Simulation summary

An N atom (bonded to H, N and C) of intact adsorbed benzotriazole on bare monoclinic HfO2(-111) (coverage 0.76 per nm²) was studied in HSE06 ΔSCF on r2SCAN+rVV10 geometries (remark: its lab check passed, but had no case like this; at best metastable, as a reacted form is lower), where its N 1s binding energy (referenced to the vacuum level of the adsorbate-free surface, calibrated to one measured line) equals 407.81 eV.
An N atom (in C11H24N3Zr; bonded to H, 2 C and Zr; donating an H bond to O) of reacted ZrCp(NMe2)3 (turned into C11H24N3Zr (with H from the slab, on O)) on amorphous Al2O3 with 7.2 OH per nm² (coverage 0.45 per nm²) was studied in r2SCAN ΔSCF on r2SCAN+rVV10 geometries (remark: its lab check passed, but had no case like this; one small patch, and a learned potential made the glass; the surface is metastable, as it has a lower form; other products may be lower), where its N 1s binding energy (referenced to the vacuum level of the adsorbate-free surface, calibrated to one measured line) equals 404.78 eV.